Simulation summary

bare α-Al2O3(0001), reaction Al(OiPr)* + iPrOH(g) → Al(OiPr)2* + H* (on O) at a top Al atom (originally bonded to 3 O), 1.37 nm² cell by rev-vdW-DF2//r²SCAN+rVV10 (remark: not checked against measurements) → reaction energy of the ligand's uptake -2.55 eV